compound & case & theory & remark & core-level W 4f7/2 binding energy (from the Fermi level, calibrated to one measured line) [eV] & core-level W 4f7/2 binding-energy shift (relative to the substrate's own line) [eV] \\
\hline
bare (110)-oriented tungsten surface & surface W atom (bonded to 10 W, and to Mo of the adsorbate; level with the adsorbate-free surface's top heavy atom) beside reacted Mo(NtBu)2(NMe2)2 (split into C10H24MoN3 (on W) and C2H6N (on W)), areal coverage of 0.67 per square nanometer & RPBE ΔSCF on r²SCAN+rVV10 geometries & its lab check passed, but had no case like this; other products may be lower & 31.08 & -0.31 \\